LiThNTe (R-3m) / optPBE-vdW / θD from the mean sound velocity: 270.1 K
HfTaPt10 (C2/m) / DFT-r2SCAN / ρ: 20.35 g/cc / mean distance to the closest neighbouring atom: 2.750 Å / lattice parameter a: 7.896 Å / b-axis length: 8.041 Å / c lattice constant: 6.258 Å / angle between the a and c axes of the conventional cell: 108.4 degrees
AgCuAl2Se4 (I-42m) / DFT-PBEsol (remark: without LO-TO splitting) / top zone-centre optical mode: 378 cm^-1
CdAlSbSe (R3m), -2% biaxial strain in the (0001) plane / DFT-HSE06 / lattice parameter a: 4.265 Å / c lattice constant: 21.52 Å / ρ: 5.000 g/cc / mean distance to the closest neighbouring atom: 2.540 Å / shortest Al–X distance (X in the first shell): 2.428 Å / longest Al bond length in the first coordination shell: 2.624 Å